fluorinated rutile SnO2(110), with 4.7 terminal F and 4.7 bridging F per nm², after replacing 3.1 O per nm² by 2 F each, 1.29 nm² cell by r2SCAN+rVV10 (remark: a rebuilt layer, which a real surface needn't reach; sensitive to the slab's thickness) -> number of broken back bonds per cell 2
slab of GaN(0001) passivated with OH on ¾ of its uppermost Ga atoms and H2O on the remaining ¼, after one-for-one replacement of OH by Cl to a coverage of 2.9 Cl/nm², A = 1.05 nm² per surface cell by r2SCAN+rVV10 (remark: the polar slab has an unscreened field; the starting surface has a lower form) -> number of broken back bonds per cell 0.0
Si(110), with one H on each top Si atom, after replacing 4.8 H per nm² by F, 1.25 nm² cell by r2SCAN+rVV10 -> number of broken back bonds per cell 0.0
OH-terminated a-InGaZnO4 (rearranged) after substitution of F for 5.2 OH per nm², A = 1.16 nm² per surface cell by r2SCAN+rVV10 (remark: one patch of a glass that a learned potential made) -> number of broken back bonds per cell 0.0
H/Mo(110) with 7.2 H atoms nm⁻² adsorbed on the originally clean surface, A = 0.84 nm² per surface cell by r2SCAN+rVV10 -> number of broken back bonds per cell 0.0
hydroxylated monoclinic HfO2(-111), with 2.3 terminal OH and 2.3 bridging OH per nm², after adsorbing 4.6 HCl per nm², 1.31 nm² cell by r2SCAN+rVV10 -> number of broken back bonds per cell 0.0
hydroxylated α-Al2O3(0001) (15.3 μ-OH nm⁻²) after adsorbing 1.5 HF nm⁻², A = 1.37 nm² per surface cell by r2SCAN+rVV10 (remark: a rebuilt layer, which a real surface needn't reach) -> number of broken back bonds per cell 4
rearranged form of fluorinated rutile TiO2(110), with terminal F and bridging F, after replacing 3.5 O per nm² by 2 F each, A = 1.15 nm² per surface cell by r2SCAN+rVV10 (remark: a rebuilt layer, which a real surface needn't reach; sensitive to the slab's thickness) -> number of broken back bonds per cell 5